Simulation summary

alpha-Al2O3 (space group R-3c), P on Al's site, charge +2, no free-carrier scattering, 1e20 defects/cm³, averaged over directions by PBEsol (partly with r²SCAN force constants) + T-matrix and Boltzmann transport (remark: the same calculation in r2SCAN missed its lab check on dopants that give free carriers; the defect's scattering is probably a little low) -> lattice thermal conductivity at 300 K with defect scattering from force-constant changes only 32.8 W/m-K
0.5 ML O(3-fold hollow)/Mo(110)-(2×1), C atom (in CH3; bonded to 3 H, and to 3 Mo of the surface) of reacted AlMe2Cl (split into CH3AlCl (on Mo and O) and CH3 (on Mo)), adsorbed at an areal density of 0.89/nm² by r²SCAN on r²SCAN+rVV10 geometries (remark: other products may be lower) -> Q_Bader of C (ground state) -0.55 e, Bader atomic charge q(C) in the core-hole final state, hole charge counted -1.25 e, ΔN_Bader of the adsorbate (core-hole state minus ground state, overestimates charge transfer) 0.56
CF₂ adsorbed at the a-SiO₂ surface with an F density of 4.1 per nm², coverage 0.69 per nm², reacted: its C on 1 O and 1 Si, inserted into a surface bond, and in the surface 1 Si-O bond opened by RPBE-D3//r²SCAN+rVV10 (remark: not checked against measurements; one small patch, and a learned potential made the glass; the surface is metastable, as it has a lower form; other products may be lower) -> reactive adsorption energy relative to the gas-phase molecule (negative = exothermic) -1.30 eV
diamond cubic Si, substitutional zinc impurity adjacent to a substitutional gallium impurity (ZnSi–GaSi), charge 0, spin 1/2, about Cs symmetry, nucleus: Zn with 3 Si at 2.32 to 2.40 Å, part of the defect, 2.39 Å from the atom with the most spin by DD-PBE0 on HSE06 geometries (remark: probably depends on the cell's size; the isotropic part lacks core polarization) -> ⁶⁷Zn Fermi contact parameter a -12.4 MHz, axial hyperfine parameter b(⁶⁷Zn) (where A∥ = a + 2b) 7.37 MHz
amorphous In-Ga-O with In:Ga = 1:2, O atom (bonded to 2 In and 2 Ga; 3.73 Å from the defect) at an O vacancy (charge 0; the missing O was bonded to 4 In; nearest metals In at 1.9 Å, In at 2.1 Å, In at 2.2 Å, Ga at 3.3 Å and In at 3.6 Å) by r²SCAN (remark: not checked against measurements; a learned potential made the glass; with the core hole its sign may differ) -> initial-state chemical shift of the O 1s binding energy from its mean in the defect-free film 0.55 eV, initial-state chemical shift of the O 1s XPS binding energy from the same atom's defect-free value -0.10 eV
amorphous InGaZnO4 of low density (5.53 g/cm³), O atom (bonded to 2 Ga and 1 Zn at 1.82 to 2.03 Å) (the lower in coupling of 2 such), defect-free, quenched sample 8 by r²SCAN (remark: such values missed their lab check; a learned potential made the glass) -> ¹⁷O quadrupole coupling constant (C_Q) 5.09 MHz, EFG asymmetry parameter η 0.45
beta-Si₃N₄, hydrogen interstitial defect adjacent to titanium at the silicon position (Hᵢ–Ti_Si), charge 0, Cs symmetry, local vibrational mode: the 3rd highest of 3, mostly of atoms other than the defect's H, in a phonon gap by RPBE at r²SCAN's lattice (remark: its lab check passed, but had no case like this) -> harmonic vibrational wavenumber 787 cm⁻¹
monoclinic ZrO₂, native oxygen interstitial (Oᵢ), minimum-energy configuration at every charge state by HSE06 (remark: not checked against measurements) -> (+2/0) thermodynamic transition level above the valence band edge 1.00 eV, ∂(ε(+2/0) − E_VBM)/∂P -5 meV/GPa, linear pressure coefficient of E_CBM − ε(+2/0) 2 meV/GPa
clean (111) facet of Cu, reaction Hf(MeCp)2Me(OMe) → Hf(MeCp)2(OMe)* + Me* (Hf(MeCp)2Me(OMe) = methoxo(methyl)bis(methylcyclopentadienyl)hafnium) at a full inhibitor layer of aniline (bound by aniline → C6H6N* + ½ H2; 5.4 per nm²), less one molecule per cell,, A = 1.48 nm² per cell by r²SCAN+rVV10 (remark: not checked against measurements; a surface atom is drawn up, over an unknown barrier) -> energy of the adsorbed products relative to the separated reactants 1.40 eV
surface reaction CH₂C(C)CH₂(ads) + O(ads) → CH₂C(C)CH(ads) + OH(ads) on Ru(101̄1) by harmonic transition-state theory on rev-vdW-DF2 (remark: this method missed its lab check on barriers) -> log10(kf/s⁻¹) at 200 °C, per site at unit coverages -2.0, log10(kf/s⁻¹) at 300 °C, per site at unit coverages 0.7, log10(kf/s⁻¹) at 400 °C, per site at unit coverages 2.6, log10 kb (s⁻¹ per site, unit coverages) at 300 °C 4.2
reaction Rh(acac)(cod)* + H* → Rh(cod)* + Hacac* on Rh(111), Hacac: acetylacetone (enol), acac: acetylacetonate, cod: 1,5-cyclooctadiene by rev-vdW-DF2 (remark: this method missed its lab check; the path may rise further; a lower path, on which other bonds change too, may exist; only an estimate, as no saddle converged) -> E_act vs. separately adsorbed reactants 1.55 eV
free-standing HfO₂ slab (parent phase: tetragonal P42/nmc, orientation: (112), cation layers: 8), Miller indices referred to a 3.6 × 3.6 × 5.2 Å cell, 1 HCl adsorbed per 36 Å² surface cell on each side by r²SCAN+rVV10 (remark: not checked against measurements; it may have no barrier to the lower form; only metastable) -> mean interplanar spacing of cation planes 1 and 2 over both film surfaces, indexed from each surface inwards 1.667 Å, mean interplanar spacing of cation planes 2 and 3 over both film surfaces, indexed from each surface inwards 1.857 Å, mean interplanar spacing of cation planes 3 and 4 over both film surfaces, indexed from each surface inwards 1.814 Å, mean interplanar spacing of cation planes 4 and 5 over both film surfaces, indexed from each surface inwards 1.790 Å
interfacial Bi in the Cu(111)/bcc-Ta(110) coincidence-lattice supercell, 1 solute per 0.78 nm², 14:10 surface unit cell match, twist angle 10.2°, Ta strain 3.1% and -2.7% by r²SCAN (remark: not checked against measurements; an idealized interface, with no sites tried inside the Ta; the conductor would break within itself first) -> fracture-surface segregation energy of a solute in Cu, from a bulk substitutional site to the Cu fracture surface, negative if bound -2.76 eV
ScAgGe (space group P6̄2m), crystal structure from r2SCAN by PBEsol -> ρ₀λ product along a (constant mean free path approximation) 107 ×10⁻¹⁶ Ω m², resistivity–mean free path product for transport along c, constant-λ approximation 43.8 ×10⁻¹⁶ Ω m², ρ×λ figure of merit (constant mean free path, from the isotropic average of the conductivity tensor) 72.2 ×10⁻¹⁶ Ω m²
the gas-phase dissociative electron attachment e⁻ + Rh(Me-amd)(C2H4)2 → Rh(C2H4)2⁻ + Me-amd, Me-amd: N,N'-dimethylacetamidinato by ωB97M-V//ωB97X-D3(BJ) (remark: not checked against measurements) -> 0 K thermochemical limit for the reaction 2.25 eV
splitting of a free [AlI₃]2 molecule into two separate AlI₃ monomers by PBE0-D3(BJ)//ωB97X-D3(BJ) (remark: not checked against measurements) -> bond dissociation energy (BDE) at 0 K 1.24 eV